B-Ta2O5 in C2/c, Al in an interstitial position | DD-RSH-CAM | (3+/2+) charge transition level above the VBM: 4.72 eV | (3+/2+) charge transition level below the CBM: 0.99 eV
iridarsenite (IrAs2) in P21/c, (100) surface, ending in As over Ir, from the bulk band edges | r2SCAN | conduction band minimum below the vacuum level: 4.40 eV